DFT-PBEsol gives intermetallic RuAgCu2 (P3m1) a lattice parameter a of 2.652 Å, a c lattice constant of 8.768 Å, a density of 10.45 g/cm3, an average nearest-neighbor distance of 2.569 Å and a shortest interatomic contact of 2.512 Å.
DFT-r2SCAN predicts that substitutional C on the N site (site 2 of 4) in Sc6AlN7 (scandium aluminum nitride) (I4/mmm) (7.14% C) (remark: doubtful: the cells may differ in a second way, such as a distortion that only some of them made, so their differences needn't come from the stated change) has a lattice parameter a of 3.173 Å, a c lattice constant of 31.01 Å, a mean dopant–neighbour distance over the 6 closest atoms of 2.265 Å and a volume change per atom of 1.286 %.
DFT-PBEsol gives UFeAs2 (uranium iron arsenide) (P4/nmm) a lattice parameter a of 3.932 Å and a c lattice constant of 8.569 Å.
DFT-HSE06 gives Hf substituting for Bi (3-fold site) in CaBi2TiO6 (R3) (1 in 6) a lattice parameter a of 5.761 Å, a c lattice constant of 14.37 Å, a mean dopant–neighbour distance over the 3 closest atoms of 2.085 Å and a volume change per atom of -2.723 %.
DFT-r2SCAN gives K2SnTeO6 (R3) a lattice parameter a of 5.428 Å and a c lattice constant of 18.22 Å.
DFT-HSE06 gives HfO2 (P42/nmc) a lattice parameter a of 3.576 Å, a c lattice constant of 5.185 Å, a density of 10.54 g/cm3, an average nearest-neighbor distance of 2.064 Å and a shortest interatomic contact of 2.064 Å. Measurements on HfO2 (phase not stated) find a density of 10.108 g/cm³ (X-ray diffraction).
DFT-r2SCAN predicts that Pd substituting for Si (site 1 of 4) in 8H-SiC (P63mc) (3.12% Pd) has a lattice parameter a of 3.085 Å, a c lattice constant of 20.23 Å, a mean dopant–neighbour distance over the 4 closest atoms of 2.067 Å and a volume change per atom of 0.947 %.
DFT-r2SCAN predicts that substitutional Al on the Si site in Mn3Co4Si (manganese cobalt silicide) (I4/mmm) (1 in 4) has a lattice parameter a of 3.987 Å, a c lattice constant of 11.31 Å, a mean dopant–neighbour distance over the 8 closest atoms of 2.473 Å and a volume change per atom of 0.459 %.